the reaction Rh(CO)2* → Rh(CO)* + CO* on Al/Rh-terminated RhAl(110) precovered with 11.9 Al per nm², 1.01 nm² cell by rev-vdW-DF2 (remark: this method puts whole depositions too far uphill; the surface itself rearranges) => reaction energy with each species adsorbed separately -0.47 eV
amorphous Nb2O5, reaction Nb-O + HCl → Nb-Cl + H-O of one molecule with one Nb-O bond, mean over 2 typical bonds by r²SCAN on r²SCAN+rVV10 geometries (remark: the same calculation in r2SCAN+rVV10 missed its lab check on reaction energies; a learned potential made the glass; the search is unsure in glasses with a metal; many such bonds gave no path; at some sites the attacked bond doesn't fully break; at some sites it includes a lasting rearrangement of the glass) => energy change on reaction, starting from the free gas and the gas-free glass (negative when favoured) 0.48 eV
hydroxylated bixbyite Y2O3(111), with 3.1 bridging OH per nm², etch step *Y + *OH + HF(g) + HF(g) → *Y-F + HF(g) + H2O(g) (HF turning OH into H2O, with a second HF as the proton's relay), 1.94 nm² cell by RPBE//r²SCAN+rVV10 (remark: not checked against measurements; the product is barely a minimum) => reaction energy before product desorption, relative to the separated reactants -1.66 eV, E_des of both gaseous products 0.96 eV
dissociation of CO2* into CO* and O* on the Si-terminated HfSi(210) surface (lattice parameters b < c < a) by optB88-vdW//rev-vdW-DF2 (remark: not checked against measurements) => reaction energy with each species adsorbed separately -1.11 eV
formation of W* and Cl* from WCl* on Si-terminated tetragonal WSi2(112) precovered with 4.8 × 10¹⁴ I atoms/cm², 1.24 nm² cell by optB88-vdW//rev-vdW-DF2 (remark: this method puts whole depositions too far uphill; the surface itself rearranges; the layer rearranges into a higher form than its reference, and a lower one may exist) => reaction energy with each species adsorbed separately 0.14 eV
reaction CuI* → Cu* + I* on Al/Cu-terminated η2-CuAl(001) (axes b < c < a) by RPBE//rev-vdW-DF2 (remark: this method puts whole depositions too far uphill) => reaction energy with each species adsorbed separately 0.33 eV
AlClF* → AlCl* + F* on the Al-terminated D0₂₃ ZrAl3(110) surface by optB88-vdW//rev-vdW-DF2 (remark: this method puts whole depositions too far uphill) => reaction energy with each species adsorbed separately 0.32 eV
decomposition of chemisorbed or physisorbed AlClF2 to surface-bound AlClF and F on Al/Ru-terminated RuAl(110) by r²SCAN+rVV10//rev-vdW-DF2 (remark: this method puts whole depositions too far uphill; the slab's lower magnetic state isn't used) => reaction energy with each species adsorbed separately 0.64 eV
hydroxylated bixbyite In2O3(111) with 3.4 bridging OH/nm², reaction OH* + tBuOH → OtBu* + H2O (surface group's replacement), 1.78 nm² cell by rev-vdW-DF2//r²SCAN+rVV10 (remark: not checked against measurements; the product isn't quite the equation's) => energy of the separated products relative to the separated reactants -0.28 eV, reaction energy ΔE, separated reactants → adsorbed products (before desorption) -0.79 eV, ΔE_des of the gaseous product 0.51 eV
reaction cyclo[CH2CH2CHCHCH]* → CpH* + H* on Mo/Si-terminated tetragonal MoSi2(110) by r²SCAN+rVV10//rev-vdW-DF2 (remark: not checked against measurements) => reaction energy with each species adsorbed separately 0.01 eV
H-terminated Si(110) (one H per surface Si atom), reaction Si-H* + Ti(NMe2)4 → Si-Ti(NMe2)3* + HNMe2 (ligand exchange on a hydrogen-ended surface), 1.25 nm² cell by HSE06-D3(BJ)//r²SCAN+rVV10 (remark: not checked against measurements) => reaction energy with reactants and products at infinite separation -0.13 eV
non-crystalline Y2Si2O7, reaction Y-O + NH3 → Y-NH2 + H-O of one molecule with one Y-O bond, at one 2.3 Å bond picked as typical, with the attacked Y bonded to 7 O, and the leaving O to 1 Si and 3 Y at angles of 98°, 105° and 129° to the bond by r²SCAN+rVV10 (remark: this method missed its lab check on reaction energies; a learned potential made the glass; other bonds change too; the search is unsure in glasses with a metal; the attacked bond doesn't fully break) => energy change on reaction, starting from the free gas and the gas-free glass (negative when favoured) 1.87 eV